Crystal, Symmetry, Method, Remark, Result, experiment
CrCl2·2H2O, "C2/m, #12", r²SCAN+U+rVV10, -, largest atomic magnetic moment 3.11 Bohr magnetons; saturation magnetization 0.00 T; energy of the lowest non-ferromagnetic order relative to the ferromagnetic state -8 meV per magnetic atom, -
Fe8Ga2C, Cmmm, r2SCAN, the magnetic order is undecided, largest atomic magnetic moment 2.79 Bohr magnetons; saturation magnetization 0.94 T; absolute spin polarisation at the Fermi level 6 %; energy of the lowest non-ferromagnetic order relative to the ferromagnetic state -9 meV per magnetic atom, -
Fe2P2O7, C2/m, r²SCAN+U, -, largest atomic magnetic moment 3.48 Bohr magnetons; saturation magnetization 0.00 T; energy of the lowest non-ferromagnetic order relative to the ferromagnetic state -2 meV per magnetic atom, -
cobalt vanadium sulfide (CoVS2), "P3m1, #156", r2SCAN, -, largest atomic magnetic moment 2.14 Bohr magnetons; saturation magnetization 0.00 T, -
CuFeOF3, "C2, #5", r²SCAN+U, -, largest atomic magnetic moment 3.87 Bohr magnetons; saturation magnetization 0.00 T; energy of the lowest non-ferromagnetic order relative to the ferromagnetic state -29 meV per magnetic atom, -
lutetium vanadium fluoride (LuVF6), "Imma, #74", r²SCAN+U, the magnetic order is undecided, largest atomic magnetic moment 1.55 Bohr magnetons; saturation magnetization 0.14 T; energy of the lowest non-ferromagnetic order relative to the ferromagnetic state 0.0 meV per magnetic atom, -
lead actinium manganese oxide (PbAc2MnO6), "Fm-3m, #225", r²SCAN+U, -, largest atomic magnetic moment 3.82 Bohr magnetons; saturation magnetization 0.00 T; absolute spin polarisation at the Fermi level 0.0 %; energy of the lowest non-ferromagnetic order relative to the ferromagnetic state -140 meV per magnetic atom, -
copper thiochromite, "P21/m, #11", PBE, -, largest atomic magnetic moment 2.49 Bohr magnetons; saturation magnetization 0.50 T; absolute spin polarisation at the Fermi level 97 %; energy of the lowest non-ferromagnetic order relative to the ferromagnetic state 19 meV per magnetic atom, "CuCr2S4 (spinel, Fd-3m): saturation moment per atom = 0.654 μB (4 K)"
Ni(ClO2)Cl2, "Pc, #7", r²SCAN+U, -, largest atomic magnetic moment 1.68 Bohr magnetons; saturation magnetization 0.00 T; energy of the lowest non-ferromagnetic order relative to the ferromagnetic state -26 meV per magnetic atom, -
strontium vanadium tungsten oxide (Sr2VWO6), "I4/m, #87", r²SCAN+rVV10, -, largest atomic magnetic moment 1.69 Bohr magnetons; saturation magnetization 0.00 T; absolute spin polarisation at the Fermi level 0.0 %; energy of the lowest non-ferromagnetic order relative to the ferromagnetic state -181 meV per magnetic atom, -
strontium chromium oxide (SrCrO2), "P4/mmm, #123", PBE0, -, largest atomic magnetic moment 2.85 Bohr magnetons; saturation magnetization 0.00 T; energy of the lowest non-ferromagnetic order relative to the ferromagnetic state -254 meV per magnetic atom, -
GdTi3(BO3)4, "R32, #155", r2SCAN, -, largest atomic magnetic moment 6.87 Bohr magnetons; saturation magnetization 0.22 T; energy of the lowest non-ferromagnetic order relative to the ferromagnetic state 0.0 meV per magnetic atom, -
V2OsIr2Zn intermetallic, "P-4m2, #115", r2SCAN, -, largest atomic magnetic moment 0.59 Bohr magnetons; saturation magnetization 0.08 T; absolute spin polarisation at the Fermi level 4 %; energy of the lowest non-ferromagnetic order relative to the ferromagnetic state 0.0 meV per magnetic atom, -
yttrium iron oxide (YFe2O4), "C2/m, #12", r²SCAN+U, -, largest atomic magnetic moment 3.87 Bohr magnetons; saturation magnetization 0.00 T; energy of the lowest non-ferromagnetic order relative to the ferromagnetic state -63 meV per magnetic atom, -
strontium ferrate(VI), "I41/a, #88", r2SCAN, -, largest atomic magnetic moment 1.27 Bohr magnetons; saturation magnetization 0.00 T; energy of the lowest non-ferromagnetic order relative to the ferromagnetic state -10 meV per magnetic atom, -
magnesium vanadium oxide (MgV3O4), "R-3m, #166", r²SCAN+U, -, largest atomic magnetic moment 2.15 Bohr magnetons; saturation magnetization 0.00 T; energy of the lowest non-ferromagnetic order relative to the ferromagnetic state -415 meV per magnetic atom, -
Cs2GdAlO4, I-4, r2SCAN, the magnetic order is undecided, largest atomic magnetic moment 6.79 Bohr magnetons; saturation magnetization 0.50 T; energy of the lowest non-ferromagnetic order relative to the ferromagnetic state 0.0 meV per magnetic atom, -
iron gallium selenide (FeGa2Se4), "P-42c, #112", r²SCAN+rVV10, -, largest atomic magnetic moment 3.31 Bohr magnetons; saturation magnetization 0.00 T; energy of the lowest non-ferromagnetic order relative to the ferromagnetic state -27.8 meV per magnetic atom, -
vanadium manganese beryllium germanide (V3Mn3BeGe2), "P-62m, #189", r2SCAN, -, largest atomic magnetic moment 3.11 Bohr magnetons; saturation magnetization 0.00 T; absolute spin polarisation at the Fermi level 0.0 %, -
iron platinum phosphide (FePt5P), "P4/mmm, #123", r2SCAN, -, largest atomic magnetic moment 3.69 Bohr magnetons; saturation magnetization 0.00 T; absolute spin polarisation at the Fermi level 0.0 %; energy of the lowest non-ferromagnetic order relative to the ferromagnetic state -28 meV per magnetic atom, -
CoCrHTeO6, "Pc, #7", r²SCAN+U, -, largest atomic magnetic moment 2.61 Bohr magnetons; saturation magnetization 0.00 T; energy of the lowest non-ferromagnetic order relative to the ferromagnetic state -13 meV per magnetic atom, -
sodium cobalt chromium sulfide (NaCo2CrS4), "P3m1, #156", r2SCAN, -, largest atomic magnetic moment 2.75 Bohr magnetons; saturation magnetization 0.00 T; energy of the lowest non-ferromagnetic order relative to the ferromagnetic state -110 meV per magnetic atom, -
barium strontium copper oxide (BaSr3CuO5), "Cmcm, #63", r2SCAN, -, largest atomic magnetic moment 0.50 Bohr magnetons; saturation magnetization 0.00 T; energy of the lowest non-ferromagnetic order relative to the ferromagnetic state -85 meV per magnetic atom, -
NaCo5CrS7, P3m1, r2SCAN, -, largest atomic magnetic moment 2.78 Bohr magnetons; saturation magnetization 0.00 T; energy of the lowest non-ferromagnetic order relative to the ferromagnetic state -129 meV per magnetic atom, -